According to r2SCAN meta-GGA, Zn3Ga8 (space group #221) has a main component Vzz of the EFG tensor at Zn of 0.77 ×10²¹ V/m², an asymmetry parameter of the electric field gradient at Zn of 0.01, an abs(CQ) for Zn of 2.28 MHz, a highest Zn NQR frequency of 0.683 MHz, a main component Vzz of the EFG tensor at Ga of 2.31 ×10²¹ V/m² and an asymmetry parameter of the electric field gradient at Ga of 0.00.
According to r2SCAN+rVV10, BaAuScTe3 (space group #12) has a main component Vzz of the EFG tensor at Ba of 4.37 ×10²¹ V/m², an asymmetry parameter of the electric field gradient at Ba of 0.55, an abs(CQ) for Ba of 24.9 MHz, a highest Ba NQR frequency of 13.1 MHz, a main component Vzz of the EFG tensor at Sc of 1.75 ×10²¹ V/m² and an asymmetry parameter of the electric field gradient at Sc of 0.24.